DFT results

Crystal, Space group, System, Functional, Remark, Computed electronic band gap [eV], experiment
hexagonal LaPdSi (11-20), P6_3/mmc, 8.4 Å slab, DFT-r2SCAN, -, 0.00, -
Ag3SbS2Se2, P1, -, sX-LDA, -, 0.71, -
orthorhombic Au4Pd3Y (100), Immm, 9.9 Å slab, DFT-HSE06, -, 0.00, -
tetragonal BiCa2OSbSr2 (100), I4mm, 9.5 Å slab, HISS+SOC, -, 0.29, -
orthorhombic F3Tl (010), Pnma, 10.6 Å slab, HSEsol, -, 3.46, -
orthorhombic Mg2S4SeZn3, Imm2, -, DFT-HSE06, -, 3.33, -
monoclinic BiF8FeSb, Cm, -, DFT-PBEsol, doubtful: the gap is so narrow that the bands may be crossed or inverted, 0.13, -
orthorhombic As2BaCdSr, Cmc2_1, -, HSEsol, -, 1.12, -
orthorhombic SbSc2Se (001), Pmmn, 20.7 Å slab, DFT-r2SCAN, -, 0.00, -
orthorhombic ordered BaSn0.5Ge0.5 (010), Amm2, 5.2 Å slab, MGGAC, -, 0.15, -
cubic AgBa4Cu3Sb4Sr4, P-43m, -, DFT-PBEsol, doubtful: the gap is so narrow that the bands may be crossed or inverted, 0.07, -
Ag5BiTe6, C2/m, "(010) surface, 18.6 Å film", DFT-PBEsol, -, 0.00, -
cubic MoNb2Ti (110), Fm-3m, 9.1 Å slab, DFT-PBEsol, -, 0.00, -
trigonal Al3Cu3Ir2 (11-20), P3m1, 10.4 Å slab, BEEF-vdW, -, 0.00, -
Hf2S3Se, P21/m, -, DFT (LDA), -, 0.68, -
monoclinic AgCrSrTe3 (010), P2_1/m, 6.3 Å slab, DFT-HSE06, -, 0.00, -
hexagonal CsIrS2, P6_3/mmc, -, DFT-HSE06, -, 2.25, -
rhombohedral Ni7Ta6, R-3m, -, HISS, -, 0.00, -
orthorhombic Co3Cu, Pmmn, -, DFT (LDA), -, 0.00, -
tetragonal BaO6PbSn2, P4/mmm, -, HSE06@PBE, -, 2.86, -
tetragonal ordered Ge0.25Si0.75 (110), I-42d, 3.9 Å thick hydrogen-passivated film, DFT-PBEsol, -, 2.05, -
CdF6Hf, -, "thin film exposing the (001) face, t ≈ 8 Å, outermost F atoms replaced with Cl", HSE12s, -, 5.53, -
AgPt, -, "thin film exposing the (110) face, approximately 8 Å thick, {100} in cubic notation, with gold replacing the outermost silver", DFT-r2SCAN, -, 0.00, -
monoclinic Fe2Ge3La2Si, Pm, -, HISS, -, 0.00, -
tetragonal GaMg4Sn (101), P4/mmm, 7.6 Å slab, DFT-PBEsol, -, 0.00, -
tetragonal ordered CoGe0.2Si0.8 (110), P4/m, 13.6 Å slab, DFT-r2SCAN, -, 0.00, -
monoclinic Al4As2GaSb3, Cm, -, DFT (LDA), -, 0.73, -
tetragonal Se4SiZn2, I-42d, -, sX-LDA, -, 1.95, -
triclinic ordered Rb0.75K0.25Cl2, P1, -, evGW0@r2SCAN, -, 5.75, -
tetragonal Al2Co3Mn (101), P4/mmm, 10.7 Å slab, DFT-r2SCAN, doubtful: the cell isn't fully relaxed, 0.00, -
Cd3S2Se, P63mc, "(10-10) surface, 7.3 Å film", HLE16, -, 2.47, -
SbAgSe2, R-3m, -, DFT-HSE06, -, 0.25, SbAgSe2 (Fm-3m): band gap = 0.58 eV (298 K)